compound; case; functional; r(O-Si) [angstrom]
SiO2(101) (α-cristobalite, 4.9 Cl nm⁻²); "surface O atom (bonded to 2 Si; 2.3 Å below the surface's top heavy atom; one of 8 alike)"; r²SCAN+rVV10; 1.61